DFT results

Crystal  System  Functional  Remark  Energy of the substitutional N above the most stable state of N there [eV]  Energy of the interstitial N above the most stable state of N there [eV]
interfacial diffusion of N at the Mo(110)/Ru(0001) coincidence interface  15:16 lattice match, 24.7° rotation, strains of 3% and 0.9% in Ru  RPBE  the same calculation in r2SCAN missed its lab check; an idealized interface  0.72  0.00
N diffusion along the coincidence interface of Ir(111) with N-terminated wurtzite AlN(000-1)  coincidence-site match of 4:3 surface cells, θ = 30°, AlN strain 1%, 1%  r2SCAN meta-GGA  this method missed its lab check; an idealized interface  1.42  0.00